Calculated properties

Ag1 C1 N1 O1 (#11), B atom occupying a N lattice site, 1 in every 12 substituted
functional: HSE06+D3(BJ)
remark: doubtful: it includes the strain energy of another functional's geometry
substitution energy E_sub: 2.96 eV

Se2 V1, Cl atom occupying a Se lattice site in a sheet, 1 in every 24 substituted
functional: hybrid DFT (HSE06)
theoretical widest gap in the density of states around E_F: 0.564 eV
theoretical gap between the highest occupied and lowest unoccupied levels: 0.564 eV
net spin magnetisation per cell: 13 Bohr magnetons
maximum local spin moment: 1.472 Bohr magnetons

Sr2MgSb2 (Cmc21)
functional: SCAN+rVV10
average electron effective mass: 0.30 m_0

Mg6 Y2 Zr1 (#191), (11-20) surface, 8.9 Å thick film
functional: r²SCAN+rVV10
N(E) within ~0.2 eV of E_F: 1.130 states/eV per atom

N4 V1 W3 (#44), (100) surface, 4.2 Å thick film
functional: DFT (r2SCAN)
N(E) within ~0.2 eV of E_F: 0.504 states/eV per atom

Ir1 P1 Te1 (#29)
functional: DFT (r2SCAN)
volume per atom: 18.7 Å³/atom

Ga2 Ir4 Mg1 Sc1 (#123), neutral Ir-on-Ga antisite (site 1 of 2), 32-atom supercell, referenced to the pure elements
functional: DFT (r2SCAN)
defect formation enthalpy ΔH_f: 3.15 eV

CaNi4Si2 (P42/mnm), (001) surface, 9.0 Å film
functional: SCAN+rVV10
remark: doubtful: it includes the strain energy of another functional's geometry
specific surface energy: 2.21 J m⁻²

Al5 Ca1 Ni1 Pd1 (#44), (100) surface, 9.8 Å thick film
functional: DFT-PBEsol
N(E) within ~0.2 eV of E_F: 0.510 states/eV per atom

Si2 Ti1 Zr2 (#127)
functional: hybrid DFT (HSE06)
theoretical energy band gap: 0.00 eV

C4 Hf2 Nb3 Ti3 (#156), neutral Ti vacancy (site 1 of 3), simulation box of 48 atoms
functional: DFT-PBEsol
N(E) within ~0.4 eV of E_F: 0.618 states/eV per atom

Hf1 O6 Sn1 Sr2 (#14), neutral Sr vacancy, simulation box of 40 atoms
functional: DFT-PBEsol
net spin magnetisation per cell: 1.998 Bohr magnetons
maximum local spin moment: 0.153 Bohr magnetons

C1 Rb1 (#62), neutral He interstitial, simulation box of 32 atoms
functional: hybrid DFT (HSE06)
theoretical widest gap in the density of states around E_F: 4.833 eV
theoretical gap between the highest occupied and lowest unoccupied levels: 4.833 eV

Cu1 Mg3 Sc4 (#123), (110) surface, 6.9 Å thick film
functional: hybrid DFT (HSE06)
N(E) within ~0.2 eV of E_F: 0.858 states/eV per atom

Nb1 Ta2 W5 (#10)
functional: BLYP
remark: doubtful: it includes the strain energy of another functional's geometry
E_form: -0.05 eV/atom

Ca1 Hf2 Ir2 (#139), (100) surface, 6.6 Å thick film
functional: hybrid DFT (HSE06)
remark: doubtful: it includes the strain energy of another functional's geometry
specific surface energy: 1.69 J m⁻²

Bi2 Na1 O6 Ru1 (#146), neutral Na self-interstitial, simulation box of 30 atoms
functional: DFT (r2SCAN)
N(E) within ~0.4 eV of E_F: 0.482 states/eV per atom

Bi1 Br1 S1 (#11), nanosheet, 5-layer stack
functional: HSE06+D3
average distance from each atom to its closest neighbor: 2.745 Å
distance between the outermost atomic planes: 28.04 Å
average interlayer spacing: 6.163 Å

Rh1 Sn1 Te1 (#14), (100) surface, 11.8 Å thick film
functional: r²SCAN+rVV10
specific surface energy: 0.92 J m⁻²

In3BN4 (P-43m), neutral H interstitial, 64-atom cell
functional: hybrid DFT (HSE06)
theoretical widest gap in the density of states around E_F: 0.677 eV
theoretical gap between the highest occupied and lowest unoccupied levels: 0.000 eV

Ba2 Cu4 Zn5 (#12), (100) surface, 15.3 Å thick film
functional: rev-vdW-DF2
work function Φ: 2.61 eV

Fe1 Pd1 Pt5 (#8)
functional: DFT (r2SCAN)
N(E) within ~0.4 eV of E_F: 0.944 states/eV per atom
spin polarisation in the vicinity of the Fermi level: -18.23 %
maximum local spin moment: 3.385 Bohr magnetons

TiTa5Al2C4 (P-3m1), Sc substituting for Ta (site 2 of 3), 1 in 20
functional: DFT-PBEsol
substitution energy E_sub: -0.16 eV

Co2 In1 Y1 (#51), Ag atom occupying an In lattice site, 1 in every 8 substituted
functional: r²SCAN+rVV10
N(E) within ~0.4 eV of E_F: 0.652 states/eV per atom
spin polarisation in the vicinity of the Fermi level: -30.05 %
maximum local spin moment: 1.936 Bohr magnetons

K2NiF4-type Ca2SiO4 (I4/mmm)
functional: DD-PBE0
theoretical widest gap in the density of states around E_F: 6.992 eV
theoretical gap between the highest occupied and lowest unoccupied levels: 6.992 eV

Hf1 S3 Se1 Sn1 (#6)
functional: r²SCAN-L
remark: doubtful: the gap is so narrow that the bands may be crossed or inverted
theoretical energy band gap: 0.12 eV

SrHN (I4mm), (110) surface, 15.9 Å film
functional: HISS
ionization potential (IP): 3.22 eV

Ni6 Rh1 W1 (#139), (100) surface, 9.1 Å thick film
functional: DFT-PBEsol
specific surface energy: 2.76 J m⁻²

Mn2AgAl3 (P4/mmm), neutral Ag-on-Al antisite (next to 4 Ag, 4 Al and 4 Mn), 24-atom cell
functional: HSE12
N(E) within ~0.4 eV of E_F: 0.255 states/eV per atom
spin polarisation in the vicinity of the Fermi level: -21.08 %
net spin magnetisation per cell: 27.7 Bohr magnetons
maximum local spin moment: 3.833 Bohr magnetons

Cs4 H1 I1 Te1 (#107), (100) surface, 5.6 Å thick film
functional: hybrid DFT (HSE06)
ionization potential (IP): 3.22 eV

Co2 Ni1 Ru1 (#160), (11-20) surface, 7.6 Å thick film
functional: DFT-PBEsol
work function Φ: 4.53 eV

NiAs-type SnCu (P63/mmc)
functional: HSEsol
N(E) within ~0.4 eV of E_F: 0.274 states/eV per atom